Simulation summary

With BEEF-vdW on rescaled rev-vdW-DF2 geometries, we obtain for Ti substituting for one Al atom at a depth of 2.4 Å in Al(111) (remark: the same calculation in rev-vdW-DF2 missed its lab check on pure metals) a substitution energy (Ti taken from solid Ti, Al returned to solid Al) of -1.02 eV and a segregation energy (from the like site 4.7 Å deep, negative if this site is favored) of 0.24 eV. With HSE06 on r²SCAN+rVV10 geometries, we obtain for tetragonal (P42/nmc) HfO2 with Al on 12.5% of the cation sites and compensating vacancies on 3.12% of the O sites (clamped to the polar phase's (001) plane at 0% biaxial strain, in its own lowest orientation, one quasi-random Hf28Al4O62 cell) (remark: not checked against measurements; the tetragonal cell is distorted, and is tetragonal only on average) a computed band gap (counting any defect levels) of 5.91 eV. Calculations on the Si–O bond-breaking reaction of water with SiF3-OSi(OH)3 (a cluster mimicking SiO2) promoted by F⁻(aq) (3 further explicit waters, etchant at 1 mol/L, associative path) with PBE0-D3(BJ)/SMD//B3LYP-D4 (remark: this method missed its lab check) yield a Gibbs energy of the reactant complex relative to the separated reactants (25 °C) of -1.0 kJ/mol, a Gibbs energy of the first transition state relative to the separated reactants (Si-O forms and 2 H transfers, 25 °C) of 24.4 kJ/mol, a Gibbs energy of the intermediate relative to the separated reactants (adduct, 25 °C) of -29.4 kJ/mol and a Gibbs energy of the product complex relative to the separated reactants (25 °C) of -21.0 kJ/mol. Calculations on a Cl atom (bonded to Si) of intact adsorbed SiH2Cl2 on bare a-InGaZnO4 (coverage 0.86 per nm²) with HSE06 ΔSCF on r²SCAN+rVV10 geometries (remark: not checked against measurements; one small patch, and a learned potential made the glass; at best metastable, as a reacted form is lower) yield a core-level Cl 2p3/2 binding-energy shift (relative to Cl bonded to Si in gaseous SiH2Cl2) of 0.34 eV. With RPBE, we obtain for Cu cluster with 5 atoms on Co(0001) (lowest form found, unreacted with the surface) (remark: the same calculation in r2SCAN+rVV10 missed its lab check) a binding energy per atom against isolated adatoms (positive if bound) of 0.26 eV, an energy to detach one atom as an isolated adatom of 0.45 eV, an energy per atom relative to the bulk metal of 0.26 eV, a binding energy per atom against free atoms (positive if bound) of 2.78 eV and an energy to split into adsorbed clusters of 3 and 2 atoms of 0.65 eV. With DFT-r2SCAN, we obtain for layered hexagonal GaN doped with 16.7 cat% Gd, held flat (clamped to the wurtzite phase's (0001) plane at -2% biaxial strain, one quasi-random Ga40Gd8N48 cell) (remark: the same calculation in HSE06 missed its lab check; 4f levels left out) a computed band gap (counting any defect levels) of 1.71 eV. With DFT-PBEsol, we obtain for the band of the antisymmetric N-H stretch of weakly hydrogen-bonded NH2 bonded to Si (2 modes per cell) at the reacting site before the step N-H* + SiMe2(NMe2)2 → N-SiMe(NMe2)2* + CH4 on β-Si3N4(0001) with 6.0 NH2 and 6.0 NH per nm² (1.5 nm² cell) a mean length of the stretching bonds of 1.023 Å. Calculations on Al on B's site in cubic BAs (F-43m) (neutral, 1e20 defects/cm³) with PBEsol (partly with r²SCAN force constants) + T-matrix and Boltzmann transport (remark: the same calculation in r2SCAN missed its lab check) yield a mean phonon-defect scattering rate from the mass change alone (1.5 THz) of 0.012 ns⁻¹, a mean phonon-defect scattering rate from the mass change alone (2 THz) of 0.041 ns⁻¹, a mean phonon-defect scattering rate from the mass change alone (3 THz) of 0.27 ns⁻¹, a mean phonon-defect scattering rate from the mass change alone (4 THz) of 1.6 ns⁻¹, a mean phonon-defect scattering rate from the mass change alone (6 THz) of 2.3 ns⁻¹ and a mean phonon-defect scattering rate from the mass change alone (8 THz) of 0.53 ns⁻¹.